Within GGA-PBEsol, a (100) thin film of AgMgRbTe2 (about 9 Å thick, with Se for the outermost Te) is found to have a mean distance to the nearest neighbour of 2.882 Å, a height between the outermost atoms of 9.424 Å and a distance from a replaced site to the nearest atom of the rest of the film of 2.541 Å.